RPBE//rev-vdW-DF2 gives EtCp adsorbed on Al-terminated RuAl(100) (remark: the same calculation in rev-vdW-DF2 missed its lab check) a ΔE_form (ref. CH4(g) and H2(g)) of 7.60 eV.
transition-state theory on optB88-vdW//r2SCAN+rVV10 predicts that bis(tert-butylimido)bis(dimethylamido)molybdenum adsorbed on a full inhibitor layer of ethanol (bound by EtOH → C2H5O* + ½ H2; 5.9 per nm²) on bare Mo(110) slab (1.54 nm² cell, gas at 10 Pa) (remark: not checked against measurements; with estimated vibrations) has a log₁₀ of the equilibrium fractional surface coverage of the undissociated molecule at 250 °C, reactions excluded of -7.2.
DD-PBE0 on HSE06 geometries gives a defect pair of interstitial F and interstitial H (F_i–H_i) in quartz (SiO2) in P3_221 (charge -1, spin 1/2, about C1 symmetry, nucleus: O with 2 Si at 1.57 to 1.68 Å, 2.43 Å from the atom with the most spin) (remark: this charge is never the stable one) a ¹⁷O A_iso of -8.76 MHz, an axial component of the ¹⁷O hyperfine tensor, (A∥ − A_iso)/2 of -7.75 MHz, an e²qQ/h for ¹⁷O of -5.39 MHz and a site spin magnetisation (Voronoi-cell integration) of 0.040 electrons.
PBEsol ΔSCF on r2SCAN+rVV10 geometries gives a surface Zn atom (bonded to 3 O, and to O of the adsorbate; 1.6 Å below the adsorbate-free surface's top heavy atom) beside intact adsorbed CoCp(CO)2 on bare non-crystalline InGaZnO4 (coverage 0.86 per nm²) (remark: its lab check passed, but had no case like this; one small patch, and a learned potential made the glass; its calibration, in a metal, may not carry over; a bond of the surface opens) an E_B(Zn 2p3/2) (adsorbate-free surface E_vac = 0, calibrated to one experimental line) of 1027.24 eV.
harmonic transition-state theory on r2SCAN+rVV10//rev-vdW-DF2 predicts that the decomposition of adsorbed Al(CH3)3 to adsorbed Al(CH3)2 and CH3 over Al/Sc-terminated Al3Sc(111) with 10.3 preadsorbed scandium atoms per square nanometer (1.16 nm² cell) (remark: the same calculation in rev-vdW-DF2 missed its lab check on clean surfaces' barriers; the barrier may be too high, as the path starts above the reactants' lowest state; may be too fast, as any rise to the separated fragments isn't counted) has a log10 of the reactive sticking probability at 300 °C of 0.0.
r2SCAN on r2SCAN+rVV10 geometries predicts that a surface Ru atom (bonded to 9 Ru, and to S of the adsorbate; level with the adsorbate-free surface's top heavy atom; one of 3 alike) beside reacted COS (split into CO (on Ru) and S (on Ru)) on Ru(0001) (clean surface) (coverage 0.99 per nm²) (remark: other products may be lower) has an atoms-in-molecules (AIM) charge on Ru in the ground state of 0.07 e and a q_Bader(Ru) with the core hole (hole charge included) of -0.23 e.
r2SCAN+rVV10 predicts that thiophene adsorbed on bare β-Mo2N(001) (coverage 0.69 per nm², intact) (remark: the surface is metastable, as it has a lower form) has an adsorption-induced deformation energy of the surface of 0.71 eV, an adsorbate contribution to the deformation energy of 2.36 eV, an interaction energy between the distorted adsorbate and distorted surface of -5.99 eV and a non-local dispersion part of the adsorption energy of -0.59 eV.
r2SCAN+rVV10 gives a Si dangling bond (backed by two Si and one O) near the interface of HfO2/SiO2 on Si(001) (0.5 Å into the Si from interface 4, the lower (001) face of Si against SiO2, total charge 0, reaction: among the atoms of Si-H + HF, a step that breaks Si-H, O-H and Hf-F and forms Si-F, Hf-H and H-H) (remark: one path at one site in one model; not checked against measurements) a ΔE of the final state (reference: passivated site alone at q = 0 and free HF) of -1.70 eV and a ΔE_rxn (separated reactants → separated products) of -1.40 eV.
HSE06 gives a defect pair of an Al-for-Hf substitution and a F-for-O substitution (Al_Hf–F_O) in ferroelectric orthorhombic HfO2 (in its lowest form at each charge) (remark: its two charges lie on unlike sites or axes; not checked against measurements) a defect level E(0/-2) − E_v, hydrostatic strain with ΔV/V₀ = -1.5% of 5.578 eV, a defect level E(0/-2) − E_v, hydrostatic strain with ΔV/V₀ = +1.5% of 5.598 eV, a thermodynamic transition level ε(0/-2) relative to the valence band maximum under -2% biaxial strain in the (001) plane of 5.613 eV, a thermodynamic transition level ε(0/-2) relative to the valence band maximum under +2% biaxial strain in the (001) plane of 5.566 eV, a CTL (0/-2) referenced to the valence band edge at -1% strain, uniaxial loading along [100] of 5.554 eV and a CTL (0/-2) referenced to the valence band edge at +1% strain, uniaxial loading along [100] of 5.614 eV.
harmonic transition-state theory on optB88-vdW//rev-vdW-DF2 predicts that iPr-amd* + NH3* → HiPr-amd* + NH2* on the Co(0001) surface (HiPr-amd: N,N'-diisopropylacetamidine, iPr-amd: N,N'-diisopropylacetamidinate) (remark: the same calculation in rev-vdW-DF2 missed its lab check on barriers) has a log10 of the forward rate constant in s⁻¹ at 200 °C, per site at unit coverages of 1.9, a log10 of the forward rate constant in s⁻¹ at 300 °C, per site at unit coverages of 3.6, a log10 of the forward rate constant in s⁻¹ at 400 °C, per site at unit coverages of 4.8 and a log10 k_b (s⁻¹ per site, unit coverages) at 300 °C of 8.0.
r2SCAN+rVV10 predicts that Rh grown pseudomorphically on Au(100) has a biaxial misfit strain relative to the film's own fcc (100) plane (tensile positive) of 8.2 % and a biaxial misfit strain relative to bcc (100) at equal atomic volume (tensile positive) of -3.6 %.
r2SCAN gives an H atom (of a hydroxyl; nearest O at 0.976 and 2.20 Å; its O has Zn at 2.01 Å (which has 5 O), Zn at 2.05 Å (4 O), Zn at 2.12 Å (5 O)) at an O vacancy holding two H (charge +2; as one H on metal and a hydroxyl; the missing O was bonded to 4 Zn; nearest metals Zn at 2.0 Å, Zn at 2.3 Å, Zn at 2.3 Å, Zn at 2.3 Å and Zn at 3.5 Å) in amorphous In-Ga-Zn oxide (In:Ga:Zn = 1:1:4) (remark: such values missed their lab check, which had only other elements; a learned potential made the glass) a C_Q(²H) of 0.268 MHz and an EFG asymmetry parameter η of 0.04.
PBE0-D3(BJ)//ωB97X-D3(BJ) gives gaseous RhF (name: rhodium monofluoride) (remark: not checked against measurements; a ground state's spin is unsure) an adiabatic electron affinity E_ea of 1.28 eV.
r2SCAN gives an O atom (bonded to 3 Ga; 3.33 Å from the defect) at an O vacancy holding one H (charge -1; as H on metal; the missing O was bonded to 1 In and 2 Ga; nearest metals Ga at 1.8 Å, In at 2.0 Å, Ga at 2.7 Å, Ga at 3.0 Å and Ga at 3.5 Å) in amorphous indium-gallium oxide (3:1 In:Ga) (remark: such values missed their lab check; a learned potential made the glass; it may ionize in a larger cell; metals trap two of the electrons, and in HSE06 such forms are almost never as stable as charge +1) an electric quadrupole coupling constant C_Q of the O-17 nucleus of 6.57 MHz and an EFG asymmetry parameter η of 0.39.
HSEsol gives a Ca-for-Ga substitution (Ca_Ga) in monoclinic Ga2O3 (in its lowest form at each charge) (remark: not checked against measurements) an acceptor ionization energy (−1/0) of 0.70 eV, a shift per unit pressure of the (0/-1) defect level measured from the valence band edge, E_T − E_V of 9 meV/GPa and a pressure derivative of the (0/-1) level depth below the conduction-band minimum of 35 meV/GPa.
ωB97M-V/SMD//B3LYP-D4 with no outer waters gives [Bi(C4H4O6)(H2O)5]⁺ in aqueous solution (distorted pentagonal bipyramidal, singlet, ligand bound by 1 alcohol O and 1 carboxyl O, protonated at alcohol O and carboxyl O; ligand, in any protonation state: L-tartrate) a Wiberg bond order from Bi to the ligand's alcohol O of 0.60, a Bi–O(carboxyl) Wiberg bond index of 0.39, a lowest Wiberg index between bismuth and an aqua ligand of 0.13 and a max Wiberg BO for Bi–aqua bonds of 0.25.